Relaxed structures from a DFT study of Zr on C's site at the intrinsic stacking fault on (111) in C (Fd-3m)

They can include metastable forms, forms that only their symmetry keeps from distorting, and reference structures, such as a clean host or a free molecule. Many lattices were held, and may come from another functional. Learned potentials proposed many of the starting structures, and made any amorphous part.

A periodic cell with the fault and a point defect at one site (263 C and 1 Zr atoms), relaxed in r2SCAN:
264
Lattice="7.5537 -4.3611 0 0 8.7223 0 0 0 22.6721" pbc="T T T"
C 3.775 -2.174 1.502
C 6.292 -2.172 1.502
C 0 0.008 1.5
C 2.517 0.007 1.503
C 5.033 0.008 1.5
C 7.551 0.009 1.502
C 1.257 2.189 1.503
C 3.776 2.189 1.503
C 6.295 2.189 1.502
C 2.517 4.369 1.501
C 5.036 4.37 1.502
C 1.258 6.549 1.503
C 5.034 -2.898 2.015
C 7.551 -2.898 2.013
C 1.257 -0.719 2.014
C 3.776 -0.719 2.014
C 6.29 -0.716 2.012
C 2.516 1.463 2.015
C 5.036 1.463 2.013
C 7.552 1.463 2.015
C 1.256 3.645 2.013
C 3.776 3.645 2.013
C 6.297 3.645 2.011
C 2.517 5.822 2.014
C 7.549 -2.894 3.548
C 6.288 -0.712 3.546
C 5.038 1.467 3.548
C 1.255 3.649 3.549
C 3.778 3.649 3.549
C 6.298 3.649 3.546
C 5.034 -2.895 3.555
C 1.257 -0.717 3.551
C 3.776 -0.717 3.551
C 2.516 1.466 3.552
C 7.552 1.466 3.555
C 2.516 5.824 3.551
C 6.294 -3.621 4.066
C 2.516 -1.448 4.059
C 5.033 -1.441 4.067
C 7.541 -1.434 4.052
C 1.253 0.738 4.06
C 3.779 0.738 4.06
C 6.293 0.74 4.066
C 2.516 2.926 4.058
C 5.046 2.927 4.052
C 1.257 5.102 4.068
C 3.776 5.102 4.068
C 0 7.281 4.067
C 6.292 -3.618 5.609
C 2.516 -1.448 5.593
C 5.033 -1.44 5.611
C 7.534 -1.429 5.579
C 1.246 0.743 5.592
C 3.787 0.743 5.592
C 6.294 0.743 5.609
C 2.516 2.933 5.588
C 5.052 2.932 5.579
C 1.257 5.104 5.611
C 3.776 5.104 5.611
C 0 7.282 5.611
C 7.548 -4.348 6.123
C 3.774 -2.164 6.125
C 6.29 -2.165 6.121
C 2.516 -0.002 6.084
C 5.039 0.013 6.123
C 7.549 0.017 6.12
C 1.22 2.218 6.071
C 3.813 2.218 6.071
C 6.296 2.196 6.122
C 2.516 4.38 6.123
C 5.038 4.378 6.12
C 1.258 6.558 6.125
C 2.516 0.025 7.598
C 1.233 2.222 7.588
C 3.8 2.222 7.588
C 7.54 -4.349 7.673
C 3.774 -2.164 7.676
C 6.293 -2.17 7.673
C 5.046 0.012 7.673
C 6.293 2.191 7.673
C 0.001 4.375 7.668
C 2.516 4.379 7.671
C 5.031 4.375 7.668
C 1.259 6.558 7.676
C 2.516 1.547 7.817
C 5.032 -2.898 8.189
C 7.548 -2.905 8.189
C 1.237 -0.705 8.191
C 3.796 -0.705 8.191
C 6.305 -0.722 8.194
C 5.039 1.456 8.189
C 6.282 3.639 8.194
C 1.256 3.653 8.178
C 3.777 3.653 8.178
C 0.001 5.825 8.189
C 2.516 5.835 8.195
C 6.316 -0.739 9.745
Zr 2.516 1.074 9.677
C 6.271 3.622 9.745
C 1.259 3.652 9.742
C 3.774 3.652 9.742
C 0.017 5.799 9.739
C 2.516 5.82 9.745
C 5.016 5.799 9.739
C 7.462 -2.924 9.767
C 3.858 -0.774 9.78
C 5.125 1.437 9.767
C 1.175 7.948 9.78
C 2.516 -1.453 10.297
C 5.07 -1.509 10.269
C 7.552 -1.463 10.271
C 6.365 0.718 10.26
C 5.035 2.898 10.271
C 7.517 2.852 10.269
C 2.517 3.066 10.31
C 1.255 5.103 10.256
C 3.778 5.103 10.256
C 6.222 5.079 10.26
C 0.863 0.554 10.463
C 4.17 0.554 10.463
C 5.047 -1.486 11.847
C 6.32 0.715 11.843
C 0.001 2.895 11.842
C 2.517 2.921 11.829
C 5.033 2.895 11.842
C 7.54 2.875 11.847
C 1.259 5.082 11.833
C 3.774 5.082 11.833
C 6.266 5.076 11.843
C 1.171 0.676 11.89
C 3.862 0.676 11.89
C 2.516 7.262 11.857
C 2.517 1.434 12.337
C 7.519 -2.915 12.398
C 3.793 -0.76 12.397
C 6.3 -0.741 12.362
C 5.068 1.446 12.398
C 1.257 3.626 12.363
C 3.776 3.626 12.363
C 6.286 3.62 12.362
C 0.005 5.795 12.368
C 2.517 5.802 12.36
C 5.028 5.796 12.369
C 1.24 7.962 12.397
C 7.538 -2.912 13.941
C 3.779 -0.749 13.941
C 6.294 -0.737 13.928
C 2.517 1.438 13.914
C 5.049 1.449 13.941
C 1.256 3.624 13.924
C 3.777 3.624 13.924
C 6.293 3.624 13.928
C 0.002 5.801 13.931
C 2.517 5.801 13.926
C 5.031 5.801 13.931
C 1.254 7.973 13.941
C 7.55 -1.461 14.449
C 1.255 0.715 14.442
C 3.779 0.715 14.442
C 2.517 2.895 14.435
C 5.037 2.9 14.449
C 1.259 5.076 14.444
C 3.774 5.076 14.444
C 5.037 -1.468 14.45
C 6.299 0.716 14.451
C 7.55 2.893 14.45
C 6.288 5.077 14.451
C 2.517 7.252 14.452
C 5.037 -1.463 15.984
C 7.553 -1.459 15.983
C 1.258 0.72 15.979
C 3.776 0.72 15.979
C 6.296 0.718 15.984
C 2.517 2.898 15.975
C 5.035 2.902 15.983
C 7.551 2.898 15.984
C 1.259 5.08 15.981
C 3.775 5.08 15.981
C 6.291 5.079 15.984
C 2.517 7.259 15.984
C 6.294 -2.187 16.496
C 2.517 -0.007 16.492
C 5.035 -0.007 16.493
C 1.258 2.174 16.491
C 3.775 2.174 16.491
C 6.293 2.174 16.496
C 0 4.355 16.496
C 2.517 4.353 16.491
C 5.034 4.355 16.496
C 7.552 4.354 16.493
C 1.258 6.534 16.495
C 3.776 6.534 16.495
C 6.294 -2.184 18.031
C 2.517 -0.003 18.029
C 5.035 -0.004 18.03
C 1.258 2.177 18.029
C 3.775 2.177 18.029
C 6.293 2.177 18.031
C 0 4.358 18.031
C 2.517 4.357 18.029
C 5.034 4.358 18.031
C 7.553 4.358 18.03
C 1.258 6.538 18.03
C 3.776 6.538 18.03
C 3.776 -0.73 18.541
C 6.294 -0.73 18.542
C -0.001 1.451 18.541
C 2.517 1.451 18.541
C 5.034 1.451 18.541
C 7.553 1.451 18.543
C 1.258 3.631 18.542
C 3.775 3.631 18.542
C 6.294 3.632 18.542
C 2.517 5.811 18.542
C 5.035 5.812 18.543
C 1.258 7.993 18.541
C 5.035 -2.907 20.078
C 1.258 -0.727 20.078
C 3.776 -0.727 20.078
C 6.294 -0.727 20.078
C -0.001 1.454 20.078
C 2.517 1.454 20.077
C 5.034 1.454 20.078
C 7.553 1.454 20.078
C 1.258 3.634 20.078
C 3.776 3.634 20.078
C 6.294 3.634 20.078
C 2.517 5.815 20.078
C 6.294 -3.633 20.589
C 2.517 -1.453 20.589
C 5.034 -1.453 20.589
C 7.553 -1.453 20.59
C 1.258 0.728 20.589
C 3.775 0.728 20.589
C 6.293 0.728 20.589
C 2.517 2.908 20.59
C 5.035 2.908 20.589
C 7.553 2.908 20.589
C 1.258 5.089 20.589
C 3.776 5.089 20.589
C 6.294 -3.63 22.125
C 2.517 -1.45 22.126
C 5.034 -1.45 22.125
C 7.552 -1.45 22.126
C 1.258 0.731 22.125
C 3.775 0.731 22.126
C 6.293 0.731 22.125
C 2.517 2.911 22.126
C 5.035 2.911 22.126
C 7.553 2.911 22.126
C 1.258 5.092 22.126
C 3.776 5.092 22.126
C 3.776 -2.176 22.638
C 6.293 -2.176 22.637
C 0 0.005 22.637
C 2.517 0.005 22.638
C 5.034 0.005 22.637
C 7.552 0.005 22.637
C 1.258 2.185 22.638
C 3.776 2.185 22.638
C 6.294 2.185 22.637
C 2.517 4.366 22.637
C 5.035 4.366 22.637
C 1.258 6.546 22.638

A periodic cell with the fault and a point defect at one site (263 C and 1 Zr atoms), relaxed in r2SCAN:
264
Lattice="7.5537 -4.3611 0 0 8.7223 0 0 0 22.6721" pbc="T T T"
C 6.286 -2.183 1.5
C 2.51 -0.004 1.501
C 5.027 -0.003 1.498
C 7.545 -0.003 1.5
C 1.251 2.177 1.501
C 3.77 2.177 1.502
C 6.288 2.178 1.501
C 2.51 4.357 1.498
C 5.029 4.358 1.501
C 7.546 4.358 1.499
C 1.251 6.537 1.5
C 3.769 6.537 1.5
C 7.543 -2.911 2.012
C 3.769 -0.732 2.011
C 6.283 -0.729 2.01
C 2.509 1.45 2.014
C 7.545 1.45 2.014
C 5.028 1.45 2.012
C 1.25 3.631 2.011
C 3.769 3.631 2.012
C 6.288 3.631 2.012
C 2.51 5.807 2.01
C 5.027 5.811 2.014
C 1.25 7.99 2.012
C 7.539 -2.912 3.547
C 3.766 -0.736 3.547
C 6.279 -0.729 3.545
C 5.027 1.449 3.549
C 1.245 3.631 3.547
C 3.768 3.63 3.549
C 6.286 3.63 3.549
C 2.507 5.803 3.545
C 1.247 7.986 3.547
C 2.506 1.448 3.551
C 7.543 1.448 3.553
C 5.025 5.809 3.553
C 5.023 -1.46 4.064
C 7.531 -1.453 4.05
C 1.242 0.718 4.057
C 3.768 0.718 4.058
C 6.283 0.722 4.066
C 2.505 2.906 4.058
C 5.03 2.905 4.058
C 7.542 2.901 4.066
C 1.247 5.081 4.064
C 3.766 5.081 4.066
C 6.282 5.082 4.066
C 2.506 7.249 4.05
C 5.022 -1.462 5.607
C 7.522 -1.45 5.577
C 1.236 0.714 5.587
C 3.768 0.709 5.59
C 6.282 0.721 5.61
C 2.498 2.909 5.59
C 5.03 2.905 5.591
C 7.54 2.899 5.61
C 1.244 5.081 5.607
C 3.765 5.081 5.61
C 6.28 5.081 5.61
C 2.505 7.241 5.577
C 6.278 -2.186 6.118
C 2.504 -0.051 6.069
C 5.026 -0.01 6.121
C 7.539 -0.005 6.12
C 1.207 2.195 6.069
C 3.778 2.182 6.082
C 6.28 2.174 6.124
C 2.504 4.359 6.121
C 5.022 4.353 6.124
C 7.537 4.352 6.121
C 1.246 6.531 6.118
C 3.765 6.532 6.12
C 2.494 -0.042 7.587
C 1.21 2.182 7.587
C 3.755 2.169 7.596
C 6.283 -2.19 7.667
C 5.031 -0.016 7.672
C 7.545 -0.005 7.671
C 6.279 2.174 7.674
C 2.501 4.366 7.672
C 5.022 4.352 7.674
C 7.537 4.353 7.67
C 1.245 6.538 7.667
C 3.768 6.538 7.672
C 2.436 1.407 7.815
C 7.536 -2.915 8.177
C 3.777 -0.731 8.187
C 6.296 -0.739 8.192
C 5.027 1.425 8.19
C 7.543 1.452 8.188
C 1.254 3.638 8.187
C 3.747 3.642 8.19
C 6.277 3.625 8.194
C 2.507 5.823 8.192
C 5.028 5.808 8.188
C 1.243 7.985 8.177
C 5.059 -2.915 9.737
C 7.539 -2.917 9.74
C 6.316 -0.74 9.743
Zr 2.849 1.645 9.674
C 6.29 3.632 9.743
C 0.004 5.84 9.737
C 2.516 5.841 9.743
C 1.243 7.989 9.74
C 3.836 -0.797 9.765
C 5.118 1.406 9.779
C 1.227 3.722 9.766
C 3.776 3.73 9.779
C 5.079 -1.511 10.258
C 2.526 -1.449 10.27
C 1.122 0.649 10.308
C 6.36 0.724 10.268
C 0.007 2.913 10.27
C 5.035 2.908 10.296
C 7.542 2.899 10.255
C 3.806 5.147 10.268
C 6.281 5.083 10.255
C 1.23 5.155 10.258
C 4.123 0.472 10.462
C 2.469 3.336 10.462
C 6.301 -3.632 11.832
C 5.06 -1.47 11.842
C 2.528 -1.445 11.84
C 1.247 0.721 11.828
C 6.328 0.733 11.846
C 0.012 2.913 11.84
C 1.256 5.118 11.842
C 3.798 5.115 11.846
C 0.005 7.274 11.832
C 3.864 0.678 11.888
C 5.042 2.912 11.855
C 2.518 3.008 11.889
C 2.535 1.464 12.336
C 5.055 -2.902 12.367
C 3.8 -0.751 12.397
C 1.266 -0.722 12.361
C 6.31 -0.725 12.36
C 0.007 1.459 12.361
C 5.073 1.456 12.395
C 6.306 3.641 12.359
C 1.249 3.667 12.397
C 3.796 3.667 12.395
C 0.013 5.83 12.367
C 2.526 5.829 12.36
C 5.049 -2.903 13.929
C 1.268 -0.723 13.922
C 3.788 -0.736 13.939
C 6.303 -0.721 13.927
C 0.008 1.461 13.922
C 2.531 1.462 13.912
C 5.056 1.462 13.94
C 1.256 3.65 13.94
C 3.794 3.649 13.94
C 6.306 3.642 13.925
C 0.01 5.825 13.93
C 2.526 5.821 13.927
C 6.305 -3.629 14.443
C 2.525 -1.451 14.448
C 5.047 -1.452 14.45
C 1.269 0.734 14.433
C 3.788 0.731 14.441
C 6.308 0.733 14.449
C 0.005 2.913 14.447
C 2.526 2.916 14.441
C 1.265 5.098 14.45
C 3.788 5.097 14.449
C 0.01 7.276 14.443
C 5.049 2.916 14.451
C 6.302 -3.63 15.98
C 2.522 -1.45 15.981
C 5.044 -1.451 15.983
C 1.266 0.732 15.974
C 3.783 0.731 15.977
C 6.303 0.73 15.982
C 0.004 2.911 15.981
C 2.524 2.911 15.978
C 5.044 2.913 15.983
C 1.265 5.095 15.983
C 3.783 5.095 15.982
C 0.006 7.274 15.98
C 3.782 -2.176 16.494
C 6.3 -2.178 16.494
C 0.007 0.005 16.49
C 2.523 0.004 16.49
C 5.042 0.003 16.492
C 1.264 2.184 16.49
C 3.782 2.185 16.491
C 6.301 2.185 16.493
C 0.006 4.365 16.494
C 2.523 4.366 16.492
C 5.042 4.366 16.493
C 1.264 6.547 16.495
C 3.779 -2.178 18.029
C 6.298 -2.179 18.03
C 0.003 0.003 18.028
C 2.52 0.003 18.027
C 5.038 0.003 18.028
C 1.262 2.183 18.027
C 3.779 2.183 18.027
C 6.298 2.183 18.029
C 0.003 4.363 18.029
C 2.521 4.363 18.028
C 5.039 4.364 18.029
C 1.261 6.545 18.03
C 5.038 -2.905 18.541
C 1.261 -0.724 18.54
C 3.778 -0.724 18.54
C 6.297 -0.725 18.541
C 0.002 1.456 18.54
C 2.52 1.456 18.539
C 5.038 1.456 18.54
C 1.261 3.636 18.54
C 3.779 3.636 18.54
C 6.297 3.636 18.54
C 0.002 5.817 18.541
C 2.52 5.817 18.541
C 5.035 -2.907 20.077
C 1.258 -0.726 20.077
C 3.776 -0.726 20.076
C 6.294 -0.726 20.077
C -0.001 1.454 20.077
C 2.517 1.454 20.076
C 5.035 1.454 20.076
C 7.553 1.454 20.077
C 1.258 3.634 20.076
C 3.776 3.634 20.076
C 6.294 3.635 20.076
C 2.517 5.815 20.077
C 2.516 -1.454 20.588
C 5.034 -1.454 20.588
C 7.552 -1.454 20.588
C 1.257 0.727 20.588
C 3.775 0.727 20.588
C 6.293 0.727 20.588
C 2.516 2.907 20.588
C 5.034 2.908 20.588
C 7.552 2.908 20.588
C 1.257 5.088 20.588
C 3.775 5.088 20.588
C 6.293 5.088 20.588
C 5.031 -1.455 22.124
C 7.549 -1.455 22.125
C 1.255 0.725 22.124
C 3.772 0.726 22.124
C 6.29 0.726 22.124
C 2.514 2.905 22.124
C 5.032 2.906 22.125
C 7.55 2.906 22.124
C 1.255 5.086 22.124
C 3.773 5.086 22.124
C 6.291 5.087 22.124
C 2.514 7.267 22.125
C 6.289 -2.182 22.636
C 2.513 -0.002 22.636
C 5.03 -0.001 22.635
C 7.548 -0.001 22.636
C 1.254 2.179 22.637
C 3.772 2.179 22.637
C 6.29 2.179 22.636
C 2.513 4.358 22.635
C 5.031 4.359 22.636
C 7.549 4.359 22.636
C 1.254 6.539 22.636
C 3.772 6.539 22.636

A periodic cell with the fault and a point defect at one site (263 C and 1 Zr atoms), relaxed in r2SCAN:
264
Lattice="7.5537 -4.3611 0 0 8.7223 0 0 0 22.6721" pbc="T T T"
C 6.293 -2.18 1.503
C 0 0.001 1.501
C 2.517 0 1.504
C 5.035 0.001 1.501
C 7.552 0.001 1.503
C 1.258 2.181 1.504
C 3.777 2.181 1.504
C 6.295 2.182 1.503
C 2.517 4.361 1.501
C 5.036 4.362 1.503
C 1.258 6.541 1.503
C 3.776 6.541 1.503
C 5.035 -2.907 2.017
C 7.552 -2.907 2.015
C 3.777 -0.727 2.015
C 6.292 -0.725 2.014
C 2.517 1.454 2.016
C 5.036 1.454 2.015
C 1.258 3.636 2.015
C 3.777 3.636 2.015
C 6.297 3.636 2.014
C -0.001 5.815 2.017
C 2.517 5.812 2.014
C 1.258 7.995 2.015
C 6.29 -0.724 3.55
C 6.298 3.637 3.55
C 2.517 5.811 3.55
C 5.035 -2.907 3.556
C 7.55 -2.906 3.552
C 3.777 -0.729 3.552
C 2.517 1.454 3.555
C 5.038 1.455 3.552
C 1.256 3.637 3.552
C 3.778 3.637 3.551
C -0.001 5.815 3.556
C 1.258 7.993 3.551
C 6.294 -3.633 4.068
C 5.035 -1.453 4.068
C 7.544 -1.448 4.057
C 1.255 0.725 4.063
C 3.78 0.725 4.063
C 6.294 0.728 4.068
C 2.517 2.912 4.063
C 5.044 2.913 4.057
C 1.258 5.088 4.068
C 3.777 5.088 4.068
C 0 7.269 4.068
C 2.517 7.259 4.057
C 6.293 -3.633 5.611
C 5.035 -1.454 5.611
C 7.54 -1.446 5.587
C 1.251 0.723 5.597
C 3.783 0.723 5.597
C 6.295 0.728 5.611
C 2.517 2.916 5.597
C 5.048 2.915 5.587
C 1.257 5.089 5.611
C 3.777 5.089 5.611
C 0 7.268 5.611
C 2.517 7.254 5.587
C 6.293 -2.18 6.123
C 2.517 -0.033 6.084
C 5.039 -0.002 6.125
C 7.552 0.001 6.123
C 1.229 2.198 6.084
C 3.805 2.198 6.084
C 6.295 2.182 6.123
C 2.517 4.366 6.125
C 5.036 4.362 6.123
C 7.55 4.359 6.125
C 1.258 6.541 6.123
C 3.776 6.541 6.123
C 2.517 -0.015 7.606
C 1.245 2.189 7.606
C 3.79 2.189 7.606
C 3.778 -2.178 7.671
C 6.296 -2.183 7.671
C 5.042 -0.004 7.674
C 6.293 2.178 7.671
C 0.002 4.361 7.671
C 2.517 4.37 7.673
C 5.032 4.361 7.671
C 7.546 4.357 7.673
C 1.257 6.545 7.671
C 2.517 1.454 7.843
C 5.035 -2.907 8.186
C 7.548 -2.917 8.187
C 3.787 -0.726 8.187
C 6.304 -0.732 8.193
C 5.04 1.444 8.187
C 1.264 3.644 8.187
C 3.77 3.644 8.187
C 6.284 3.629 8.193
C -0.001 5.815 8.187
C 2.517 5.827 8.193
C 1.247 7.997 8.187
C 5.035 -2.907 9.736
C 6.312 -0.737 9.742
C 6.276 3.624 9.742
C -0.001 5.815 9.736
C 2.517 5.836 9.742
C 7.485 -2.932 9.758
C 3.832 -0.773 9.758
C 5.103 1.429 9.758
Zr 2.518 1.454 9.799
C 1.246 3.706 9.758
C 3.789 3.706 9.758
C 1.203 7.949 9.758
C 5.068 -1.499 10.258
C 2.517 -1.448 10.277
C 6.35 0.722 10.258
C 0.004 2.905 10.277
C 5.03 2.905 10.277
C 7.52 2.862 10.258
C 1.235 5.14 10.258
C 3.8 5.14 10.258
C 6.238 5.083 10.257
C 0.925 0.535 10.41
C 4.11 0.535 10.411
C 2.517 3.292 10.41
C 2.517 -1.45 11.843
C 5.047 -1.471 11.838
C 6.315 0.726 11.838
C 0.002 2.906 11.843
C 5.032 2.906 11.843
C 7.541 2.89 11.838
C 1.249 5.107 11.837
C 3.785 5.107 11.838
C 6.273 5.087 11.837
C 1.182 0.683 11.864
C 3.852 0.683 11.865
C 2.517 2.996 11.864
C 2.517 1.454 12.328
C 5.035 -2.907 12.367
C 7.528 -2.908 12.383
C 3.79 -0.747 12.384
C 6.298 -0.729 12.358
C 5.06 1.453 12.384
C 6.29 3.632 12.358
C 1.247 3.657 12.383
C 3.788 3.657 12.383
C -0.001 5.815 12.367
C 2.517 5.821 12.358
C 1.245 7.975 12.383
C 5.035 -2.907 13.929
C 7.544 -2.904 13.933
C 3.778 -0.736 13.933
C 6.293 -0.726 13.925
C 2.517 1.454 13.908
C 5.045 1.457 13.933
C 7.553 1.454 13.929
C 1.251 3.642 13.932
C 3.783 3.641 13.932
C 6.295 3.635 13.925
C 2.517 5.814 13.925
C 1.256 7.986 13.933
C 5.037 -1.455 14.447
C 7.549 -1.451 14.448
C 1.257 0.727 14.436
C 3.778 0.727 14.436
C 6.297 0.727 14.447
C 2.517 2.909 14.436
C 5.039 2.91 14.448
C 7.551 2.906 14.447
C 1.257 5.091 14.447
C 3.777 5.091 14.447
C 6.291 5.088 14.447
C 2.517 7.265 14.448
C 5.037 -1.454 15.981
C 7.552 -1.452 15.981
C 1.259 0.728 15.975
C 3.775 0.728 15.975
C 6.295 0.727 15.981
C 2.517 2.907 15.975
C 5.036 2.909 15.981
C 7.552 2.907 15.981
C 1.258 5.09 15.981
C 3.776 5.09 15.981
C 6.293 5.088 15.981
C 2.517 7.268 15.981
C 3.777 -2.18 16.494
C 6.294 -2.18 16.494
C 0 0.001 16.491
C 2.517 0.001 16.489
C 5.035 0.001 16.491
C 1.259 2.181 16.489
C 3.776 2.181 16.489
C 6.294 2.181 16.494
C 0 4.362 16.494
C 2.517 4.362 16.491
C 5.035 4.362 16.494
C 1.258 6.542 16.494
C 3.776 -2.18 18.029
C 6.294 -2.18 18.03
C 0 0.001 18.028
C 2.517 0.001 18.027
C 5.035 0.001 18.028
C 1.259 2.181 18.027
C 3.776 2.181 18.027
C 6.294 2.181 18.029
C 0 4.362 18.03
C 2.517 4.361 18.028
C 5.035 4.362 18.03
C 1.258 6.542 18.03
C 5.035 -2.907 18.542
C 1.259 -0.726 18.54
C 3.776 -0.726 18.54
C 6.294 -0.726 18.541
C 0 1.454 18.54
C 2.517 1.454 18.539
C 5.035 1.454 18.54
C 1.259 3.634 18.54
C 3.776 3.635 18.54
C 6.294 3.635 18.541
C -0.001 5.815 18.542
C 2.517 5.815 18.541
C 5.035 -2.907 20.078
C 1.259 -0.726 20.077
C 3.776 -0.726 20.077
C 6.294 -0.726 20.078
C 0 1.454 20.077
C 2.517 1.454 20.077
C 5.035 1.454 20.077
C 1.259 3.635 20.077
C 3.776 3.635 20.077
C 6.295 3.635 20.078
C -0.001 5.815 20.078
C 2.517 5.815 20.077
C 6.294 -3.633 20.589
C 2.517 -1.453 20.589
C 5.035 -1.453 20.589
C 1.259 0.728 20.589
C 3.776 0.728 20.589
C 6.294 0.728 20.589
C 0 2.908 20.589
C 2.518 2.908 20.589
C 5.035 2.908 20.589
C 1.258 5.088 20.589
C 3.776 5.088 20.589
C 0 7.269 20.589
C 6.294 -3.633 22.126
C 2.517 -1.453 22.126
C 5.035 -1.453 22.126
C 1.259 0.728 22.126
C 3.776 0.728 22.126
C 6.294 0.728 22.126
C -0.001 2.908 22.126
C 2.517 2.908 22.126
C 5.036 2.908 22.126
C 1.258 5.088 22.126
C 3.776 5.088 22.126
C 0 7.269 22.126
C 3.776 -2.18 22.638
C 6.294 -2.18 22.638
C 0 0.001 22.637
C 2.517 0.001 22.638
C 5.035 0.001 22.637
C 7.553 0.001 22.638
C 1.258 2.181 22.638
C 3.776 2.181 22.638
C 6.295 2.181 22.638
C 2.517 4.361 22.637
C 5.036 4.362 22.638
C 1.258 6.542 22.638
